SrCa2PdPt6B2 in R-3m | DFT (r2SCAN) | shear modulus: 63.0 GPa | Young's modulus: 165 GPa | Poisson ratio: 0.31 | density: 12.1 g/cm³ | hydrostatic bulk modulus: 142 GPa | universal anisotropy index: 0.56
tetragonal Pd5ULi2 in I4/mmm | DFT (r2SCAN) | volume: 15.3 Å³/atom
tetragonal Bi2Pt4Hf3Sb2 in I-42m | DFT (r2SCAN) | electrons per atom (filled shells, Hf 5d): 2.9 | band centre from the valence band top (filled shells, Hf 5d): -2.88 eV | electrons per atom (filled shells, Pt 5d): 8.9 | band centre from the valence band top (filled shells, Pt 5d): -4.08 eV | electrons per atom (filled shells, Bi 6s): 1.7 | band centre from the valence band top (filled shells, Bi 6s): -11.38 eV
orthorhombic Mo2HoKO8 in Pbcn | DFT (r2SCAN) | electrons per atom (filled shells, O 2p): 4.8 | band centre from the valence band top (filled shells, O 2p): -2.05 eV